Calculated properties

bare Ru(0001), tricarbonyl(trimethylenemethane)ruthenium adsorbed on a full inhibitor layer of 1,3-diisopropylimidazol-2-ylidene (bound by IiPr → C9H15N2* + ½ H2; 1.9 per nm²), 1.57 nm² cell
functional: optB88-vdW//r²SCAN+rVV10
remark: not checked against measurements
molecular adsorption energy, E(surface + molecule) − E(surface) − E(molecule): -0.59 eV

amorphous HfO2 film surface with an areal OH density of 6.7/nm², HfCl4 adsorbed on a full inhibitor layer of FC6H4NH2 (bound by FC6H4NH2 + OH* → C6H5NF* + H2O; 3.3 per nm²), less one molecule per cell,, slab cell with a surface area of 1.19 nm²
functional: rev-vdW-DF2//r²SCAN+rVV10
remark: not checked against measurements; includes a rearrangement of the surface; one patch of a glass that a learned potential made
molecular adsorption energy, E(surface + molecule) − E(surface) − E(molecule): -2.33 eV

bare W(110), (cyclopentadienyl)tris(dimethylamido)hafnium adsorbed on a full inhibitor layer of butyltrihydroxysilane (bound by Si(nBu)(OH)3 → SiC4H11O3* + ½ H2; 5.4 per nm²), less one molecule per cell,, 1.48 nm² cell
functional: optB88-vdW//r²SCAN+rVV10
remark: not checked against measurements; the reference layer relaxed to a lower form
molecular adsorption energy, E(surface + molecule) − E(surface) − E(molecule): -0.98 eV

hydroxylated (0001) face of hexagonal wurtzite ZnO with OH in bridging positions at 5.6 groups per nm², MoCl5 adsorbed on a full inhibitor layer of (dimethylamino)trimethylsilane (bound by SiMe3(NMe2) + H* → SiC3H9* + C2H7N; 2.8 per nm²), less one molecule per cell,, slab cell with a surface area of 1.44 nm²
functional: rev-vdW-DF2//r²SCAN+rVV10
remark: not checked against measurements; includes a rearrangement of the surface; the polar slab has an unscreened field
molecular adsorption energy, E(surface + molecule) − E(surface) − E(molecule): -3.52 eV

clean copper (111) surface, tricarbonyl(1,3-cyclohexadiene)ruthenium adsorbed on a full inhibitor layer of aniline (bound by aniline → C6H6N* + ½ H2; 5.4 per nm²), less one molecule per cell,, slab cell with a surface area of 1.48 nm²
functional: optB88-vdW//r²SCAN+rVV10
remark: not checked against measurements
molecular adsorption energy, E(surface + molecule) − E(surface) − E(molecule): -0.66 eV

amorphous Al2O3 with 7.2 F per nm², tetrakis(dimethylamido)hafnium adsorbed on a full inhibitor layer of aniline (bound by aniline → aniline*; 0.9 per nm²), 1.11 nm² cell
functional: optB88-vdW//r²SCAN+rVV10
remark: not checked against measurements; one patch of a glass that a learned potential made; the slab has a lower form
molecular adsorption energy, E(surface + molecule) − E(surface) − E(molecule): -1.68 eV

amorphous MoO3 with 4.1 OH per nm² (a model of molybdenum's native oxide), carrying the product of MoOCl4 → MoOCl3* + Cl*, H2 adsorbed, 1.46 nm² cell
functional: r²SCAN+rVV10
remark: not checked against measurements; one patch of a glass that a learned potential made; the precursor's own reaction is doubtful
molecular adsorption energy, E(surface + molecule) − E(surface) − E(molecule): -0.02 eV

hexagonal-phase La2O3(0001) hydroxylated to 10.0 OH groups/nm², tetrakis(dimethylamido)hafnium adsorbed on a full inhibitor layer of aniline (bound by aniline + OH* → C6H6N* + H2O; 3.3 per nm²), less one molecule per cell,, slab cell with a surface area of 1.20 nm²
functional: HSE06-D3(BJ)//r²SCAN+rVV10
remark: not checked against measurements; the slab has a lower form; the surface has many forms, and lower ones may exist
molecular adsorption energy, E(surface + molecule) − E(surface) − E(molecule): -1.03 eV

clean molybdenum (110) surface, AlCl3 adsorbed on a full inhibitor layer of aniline (bound by aniline → C6H6N* + ½ H2; 2.6 per nm²), slab cell with a surface area of 1.54 nm²
functional: r²SCAN+rVV10
remark: not checked against measurements
molecular adsorption energy, E(surface + molecule) − E(surface) − E(molecule): -1.89 eV

hydroxylated monoclinic ZrO2(-111), with 4.5 bridging OH per nm², carrying the product of O-H* + MoCp2H2 → O-MoH2(C5H5)* + CpH, H2 adsorbed, 1.33 nm² cell
functional: ωB97M-V//r²SCAN+rVV10
remark: not checked against measurements
molecular adsorption energy, E(surface + molecule) − E(surface) − E(molecule): -0.19 eV

TiN(111) with a full monolayer of O at the next-layer N lattice sites and 1/3 ML H bonded to O, tetrakis(dimethylamido)hafnium adsorbed on a full inhibitor layer of 3-hexyne (bound by hexyne + H* → C6H11*; 3.1 per nm²), slab cell with a surface area of 1.62 nm²
functional: optB88-vdW//r²SCAN+rVV10
remark: not checked against measurements
molecular adsorption energy, E(surface + molecule) − E(surface) − E(molecule): -0.90 eV

clean C54-TiSi2(001), MoO2Cl2 adsorbed on a full inhibitor layer of bis(dimethylamino)dimethylsilane (bound by SiMe2(NMe2)2 → SiC4H12N* + C2H6N*; 1.3 per nm²), slab cell with a surface area of 1.57 nm²
functional: rev-vdW-DF2//r²SCAN+rVV10
remark: not checked against measurements; includes a rearrangement of the surface; the slab has a lower form
molecular adsorption energy, E(surface + molecule) − E(surface) − E(molecule): -4.49 eV

non-crystalline RuO2 skin on Ru(0001) carrying 3.8 OH groups per nm² (native oxide of ruthenium, modelled), tetrakis(dimethylamido)hafnium adsorbed on a full inhibitor layer of bis(dimethylamino)dimethylsilane (bound by SiMe2(NMe2)2 + H* → SiC4H12N* + C2H7N; 1.9 per nm²), less one molecule per cell,, slab cell with a surface area of 1.57 nm²
functional: rev-vdW-DF2//r²SCAN+rVV10
remark: not checked against measurements; its electronic state is in doubt; one patch of a glass that a learned potential made
molecular adsorption energy, E(surface + molecule) − E(surface) − E(molecule): -1.67 eV

bare cubic-phase TaN(100) with a distortion, H2 adsorbed on a full inhibitor layer of acetic acid (bound by AcOH → C2H3O2* + ½ H2; 5.2 per nm²), slab cell with a surface area of 1.54 nm²
functional: r²SCAN+rVV10
remark: this method missed its lab check on layers' densities and losses; the ideal slab's distortion is peculiar to this cell
molecular adsorption energy, E(surface + molecule) − E(surface) − E(molecule): -0.07 eV

Si0.5Ge0.5(100)-(2×1), with one Cl on each dimer atom, GeCl4 adsorbed, 1.22 nm² cell
functional: rev-vdW-DF2//r²SCAN+rVV10
remark: not checked against measurements; one random arrangement of the alloy
molecular adsorption energy, E(surface + molecule) − E(surface) − E(molecule): -0.27 eV

Cl-capped silicon (100)-(2×1) surface, one Cl on each atom of the dimers, methoxo(methyl)bis(methylcyclopentadienyl)hafnium adsorbed, slab cell with a surface area of 1.18 nm²
functional: r²SCAN+rVV10
remark: not checked against measurements
molecular adsorption energy, E(surface + molecule) − E(surface) − E(molecule): -0.63 eV

hydroxylated rutile SnO2(110) carrying 4.7 terminal OH per nm² and 4.7 bridging OH per nm², tricarbonyl(trimethylenemethane)ruthenium adsorbed, slab cell with a surface area of 1.29 nm²
functional: rev-vdW-DF2//r²SCAN+rVV10
remark: not checked against measurements; sensitive to the slab's thickness
molecular adsorption energy, E(surface + molecule) − E(surface) − E(molecule): -0.44 eV

alpha-cristobalite SiO2(101) with 4.9 surface hydroxyls per nm² present as single silanols, bis(cyclopentadienyl)ruthenium adsorbed, slab cell with a surface area of 1.63 nm²
functional: rev-vdW-DF2//r²SCAN+rVV10
remark: not checked against measurements
molecular adsorption energy, E(surface + molecule) − E(surface) − E(molecule): -0.69 eV

model of the native oxide film on cobalt, wurtzite CoO(0001) with bridging OH at a surface density of 5.7 nm⁻², (cyclopentadienyl)tris(dimethylamido)hafnium adsorbed, slab cell with a surface area of 1.40 nm²
functional: optB88-vdW//r²SCAN+rVV10
remark: not checked against measurements; includes a rearrangement of the surface; this method nearly closes the oxide's gap
molecular adsorption energy, E(surface + molecule) − E(surface) − E(molecule): -1.64 eV

hydrogen-terminated 4H-SiC(0001) surface with one H bonded to each topmost Si, tricarbonyl(2,3-dimethylbutadiene)ruthenium adsorbed, slab cell with a surface area of 0.98 nm²
functional: rev-vdW-DF2//r²SCAN+rVV10
remark: not checked against measurements; on the hexagonally stacked one of this polytype's two terraces
molecular adsorption energy, E(surface + molecule) − E(surface) − E(molecule): -0.42 eV

Cu2O(100) with 5.6 bridging OH per nm² (a model of copper's native oxide), carrying the product of O-H* + MoOF4 → O-MoOF3* + HF, H2 adsorbed, 1.43 nm² cell
functional: optB88-vdW//r²SCAN+rVV10
remark: not checked against measurements; the precursor's own reaction is doubtful
molecular adsorption energy, E(surface + molecule) − E(surface) − E(molecule): -0.10 eV

H-capped germanium (100)-(2×1) surface, one H on each atom of the dimers, MoO2Cl2 adsorbed, slab cell with a surface area of 1.28 nm²
functional: rev-vdW-DF2//r²SCAN+rVV10
remark: not checked against measurements
molecular adsorption energy, E(surface + molecule) − E(surface) − E(molecule): -0.38 eV

a-Si3N4 surface bearing 4.3 NH2 groups and 4.3 NH groups per nm², tetrakis(dimethylamido)hafnium adsorbed on a full inhibitor layer of pinacolborane (bound by HBpin + H* → BC6H12O2* + H2; 1.7 per nm²), slab cell with a surface area of 1.16 nm²
functional: r²SCAN+rVV10
remark: not checked against measurements; one patch of a glass that a learned potential made; the slab has a lower form
molecular adsorption energy, E(surface + molecule) − E(surface) − E(molecule): -0.86 eV